DFT results

[r²SCAN+rVV10] Ce-doped monoclinic HfO2 (P21/c) with 6.25% of cation sites substituted, clamped to the polar phase's (111) plane at +3% biaxial strain, in its own lowest orientation, one quasi-random Hf30Ce2O64 cell: effective coordination number of cerium = 6.6, average bond distance of Ce to its bonded neighbors = 2.252 angstrom, effective coordination number of hafnium = 6.7, average bond distance of Hf to its bonded neighbors = 2.132 angstrom, effective coordination number of oxygen = 3.4, average bond distance of O to its bonded neighbors = 2.136 angstrom